According to PET-OMAD-S (machine-learned potential), WSbBi (Pmn21) (remark: doubtful: it relaxed to a cell whose proportions differ from the given one's by over 8%) has a min. optical phonon freq. at Γ (imag. as negative) of 48.05 cm^-1.

According to MACE-MPA-0 (machine-learned potential), Al2InGa3As6 (P31m) (ε_biax = +1.6% in the (0001) plane, all other strains zero) has a min. optical phonon freq. at Γ (imag. as negative) of 58.36 cm^-1.

According to PET-MAD-S 1.6 (machine-learned potential), NiAs-type titanium arsenide ((0001) in-plane biaxial strain of +1.6%) has a min. optical phonon freq. at Γ (imag. as negative) of 184.6 cm^-1.

At the PBEsol level, HfVN2 (P4/mmm) shows a min. optical phonon freq. at Γ (imag. as negative) of 143.9 cm^-1.

At the PBE+D3(BJ) level, copper aluminum oxide (P4/mmm) shows a min. optical phonon freq. at Γ (imag. as negative) of -337.2 cm^-1.

At the rigid-ion Morse (force field) level, SnGeO4 (Cmmm) (+1.5% uniaxial strain along [010], other dimensions held) shows a min. optical phonon freq. at Γ (imag. as negative) of 155.7 cm^-1.

According to PBEsol, rosiaite-type calcium metaantimonate (+1.5% uniaxial strain parallel to [1-100]) has a min. optical phonon freq. at Γ (imag. as negative) of 136.7 cm^-1, an ε∞ (isotropic average) of 3.632 and a directionally averaged long-wavelength refractive index of 1.906.

According to PET-OMat-S (machine-learned potential), Li12CrMoN8 (P-4m2) has a min. optical phonon freq. at Γ (imag. as negative) of 161.7 cm^-1.

At the PBEsol+D3(BJ) level, RbAgS (P4/nmm) shows a min. optical phonon freq. at Γ (imag. as negative) of 64.94 cm^-1.

According to PBE+D3(BJ), tetradymite-type Sb2SeTe2 (R-3m) has a min. optical phonon freq. at Γ (imag. as negative) of 49.44 cm^-1.

At the WC level, Si3C5 (P-43m) shows a min. optical phonon freq. at Γ (imag. as negative) of 376.3 cm^-1.

At the MACE-MPA-0 (machine-learned potential) level, HfNb3WC5 (R3m) shows a min. optical phonon freq. at Γ (imag. as negative) of -36.89 cm^-1.